First-principles data

Yb2Pd6In13 (space group C2/m)
functional: DFT (r2SCAN)
ρλ along the worst axis: 46.5 ×10⁻¹⁶ Ω m²

MgPbAg₂F₆ (space group P2₁/c)
functional: DFT (r2SCAN)
mean net atomic charge of Ag from Bader analysis: 0.77 e
mean net atomic charge of Pb from Bader analysis: 1.60 e
mean net atomic charge of Mg from Bader analysis: 1.79 e
mean net atomic charge of F from Bader analysis: -0.82 e

LaCoGe3 (space group I4mm)
functional: DFT (r2SCAN)
imaginary part of the dielectric constant due to interband transitions at 0.5 eV: 45
imaginary part of the dielectric constant due to interband transitions at 0.75 eV: 31
imaginary part of the dielectric constant due to interband transitions at 1 eV: 18
imaginary part of the dielectric constant due to interband transitions at 1.25 eV: 39
imaginary part of the dielectric constant due to interband transitions at 1.5 eV: 33
imaginary part of the dielectric constant due to interband transitions at 2 eV: 28

SnCuDy (space group P6₃mc)
functional: DFT (r2SCAN)
modulus of rigidity: 59.0 GPa
Young modulus: 144 GPa
negative ratio of transverse to axial strain: 0.22
volumetric mass density: 8.96 g cm⁻³
bulk modulus under hydrostatic loading: 84.9 GPa
universal elastic anisotropy (A_U): 0.16

Sn₂PdMg₂ (space group I4₁/amd)
functional: DFT (r2SCAN)
modulus of rigidity: 25.2 GPa
Young modulus: 67.6 GPa
negative ratio of transverse to axial strain: 0.34
volumetric mass density: 6.08 g cm⁻³
bulk modulus under hydrostatic loading: 71.2 GPa
universal elastic anisotropy (A_U): 2.3

Y₆PSe₅ (space group C2/m)
functional: DFT (r2SCAN)
C11: 136 GPa
C12: 44.7 GPa
C13: 59.8 GPa
C22: 134 GPa
C23: 62.1 GPa
C33: 118 GPa

Al₃Ag₃Mg (space group R3̄)
functional: DFT (r2SCAN)
electric field gradient (EFG) V_zz at magnesium nuclei: 2.40 ×10²¹ V/m²
Mg quadrupolar asymmetry parameter η_Q: 0.00
unsigned quadrupole coupling constant (QCC) of Mg: 11.6 MHz
highest Mg NQR frequency: 3.47 MHz
electric field gradient (EFG) V_zz at silver nuclei: 5.91 ×10²¹ V/m²
Ag quadrupolar asymmetry parameter η_Q: 0.55

C2O2Cl2 (space group Pbca)
functional: r²SCAN+rVV10
mean net atomic charge of C from Bader analysis: 1.28 e
mean net atomic charge of O from Bader analysis: -1.14 e
mean net atomic charge of Cl from Bader analysis: -0.14 e